PdRh<sub>2</sub>Ru (110) (P4/mmm), film 3.8 angstroms in thickness / PBEsol+DMFT / max. long-lived d moment (PM state): 0.371 μ_B / maximum short-time (τ = 0) d-shell moment: 1.686 μ_B / quasiparticle mass renormalisation: 1.358
NbTi<sub>4</sub>ZrN<sub>6</sub> (P2/m), neutral Nb-on-Ti antisite (site 1 of 2), 24-atom supercell, elemental reference states / DFT-PBEsol / E<sub>f</sub>: 1.31 eV
La<sub>6</sub>CN<sub>2</sub>O<sub>3</sub> (C2/m), substitutional F impurity at the O site (site 1 of 2), 11.1% F-doped / DFT-r2SCAN / average DOS within approximately ±0.4 eV of the Fermi level: 0.268 states/eV per atom
δ-Al<sub>3</sub>Pd<sub>2</sub>, substitutional Ir impurity at the Al site (6-fold site), on 1 of 18 sublattice sites / HSEsol / average DOS within approximately ±0.4 eV of the Fermi level: 0.272 states/eV per atom
ScYRb<sub>2</sub>S<sub>4</sub>, slab cut parallel to the (11-20) plane, ca. 8 Å thick, outermost rubidium exchanged for sodium / HSE12 / computed lowest direct band-gap energy E<sub>dir</sub>: 3.824 eV
In<sub>2</sub>AuBaSi (100) (I4mm), film 6.9 angstroms in thickness / DFT-HSE06 / average DOS within approximately ±0.2 eV of the Fermi level: 0.338 states/eV per atom
Ti<sub>2</sub>TaHfSe<sub>8</sub> (Cm), neutral H interstitial defect, 36-atom supercell / DFT-r2SCAN / average DOS within approximately ±0.4 eV of the Fermi level: 0.395 states/eV per atom
AlB2-type ZrB<sub>2</sub> (10-11), film 8.6 angstroms in thickness / DFT-r2SCAN / nearest-neighbor distance averaged over all atoms: 2.015 Å / height difference between the highest and lowest nuclei in the film: 6.952 Å / closest atom–atom distance: 1.776 Å
B<sub>3</sub>NPAs (Cm), neutral missing B atom (next to 2 N), 24-atom supercell, elemental reference states / WC (remark: doubtful: it includes the strain energy of another functional's geometry) / E<sub>f</sub>: 2.06 eV
LaLi<sub>2</sub>NaP<sub>2</sub> (P-3m1) / DFT-PBEsol / harmonic average of the effective mass of holes over crystal directions: 0.494 m0 / polycrystalline shear modulus in the Voigt-Reuss-Hill approximation: 44.66 GPa / E<sub>VRH</sub>: 104.8 GPa / c<sub>11</sub>: 124.1 GPa / c<sub>12</sub>: 26.21 GPa
Ca2CrN3 (P-1), (100) surface, 14.1 Å film / optB86b-vdW (remark: doubtful: it includes the strain energy of another functional's geometry) / E<sub>surf</sub>: 1.29 J/m²
CrOCl, N substituting for O in a sheet, 12.5% N / LAK / total spin moment per cell: 23 μ_B / largest atomic spin magnetic moment: 2.906 μ_B
Ga<sub>2</sub>AgNaTe<sub>4</sub> (I-4) / DFT-PBEsol / bulk modulus B: 37 GPa
Ti<sub>3</sub>Se<sub>4</sub> (P6<sub>3</sub>/m), substitutional I impurity at the Se site (4-fold site), on 1 of 16 sublattice sites / DFT-r2SCAN / average DOS within approximately ±0.4 eV of the Fermi level: 0.617 states/eV per atom
Nb<sub>2</sub>Ti<sub>3</sub>CN<sub>4</sub> (C2/m) / SevenNet-l3i5 (machine-learned potential) / bulk modulus B: 278 GPa
InPd<sub>3</sub>NiGd (R3m) / DFT-r2SCAN / total magnetic moment per atom: 1.15 μB/atom
Cd5S3Te2 (Cm), Cl substituting for S (site 3 of 3), 1 in 9 / DFT-PBEsol / computed largest eigenvalue gap in the neighborhood of the Fermi level: 0.351 eV / computed energy separation between the highest filled and lowest empty states: 0.000 eV; vs measured: CdS0.6Te0.4 (alloy): optical gap = 1.54 eV (film, direct allowed transition, Tauc plot)
GaSe (P-6m2), Na substituting for Ga (site 1 of 2), 1 in 16 / DFT-PBEsol (remark: doubtful: it includes the strain energy of another functional's geometry) / energy of substitution: 0.91 eV
Ni<sub>4</sub>Pt<sub>3</sub>Fe (010) (Immm), film 3.7 angstroms in thickness / DFT-PBEsol / total magnetic moment per atom: 0.93 μB/atom
Bi<sub>4</sub>SnSc<sub>5</sub> (100) (I4/m), film 9.4 angstroms in thickness / r2SCAN+D3(BJ)+SOC (remark: doubtful: it includes the strain energy of another functional's geometry) / E<sub>surf</sub>: 1.02 J/m²
CrFCl<sub>2</sub> (Immm), substitutional Se impurity at the Cl site, on 1 of 16 sublattice sites / r2SCAN+rVV10 / length of lattice vector a: 3.370 Å / unit-cell edge length b: 3.810 Å / c-axis length: 11.78 Å / average distance from the impurity site to the 2 nearest atoms: 2.457 Å / change in average atomic volume: 1.073 %
Pt<sub>2</sub>Ru<sub>3</sub>La<sub>8</sub> (P-1), neutral Pt-on-La antisite (next to 2 Pt and 2 Ru), 26-atom supercell, elemental reference states / optB88-vdW (remark: doubtful: it includes the strain energy of another functional's geometry) / E<sub>f</sub>: 1.32 eV
IrMgP (P31m), neutral missing P atom (next to 6 Ir and 3 Mg), 27-atom supercell, elemental reference states / r2SCAN+rVV10 (remark: doubtful: it includes the strain energy of another functional's geometry) / E<sub>f</sub>: 0.09 eV
Hf<sub>2</sub>CSe MAX phase (11-20), film 8.5 angstroms in thickness / DFT-HSE06 / average DOS within approximately ±0.2 eV of the Fermi level: 0.415 states/eV per atom